DFT results

V3PdCu (I4mm), (110) surface, 8.5 Å film
functional: optB86b-vdW
calculated band gap: 0.00 eV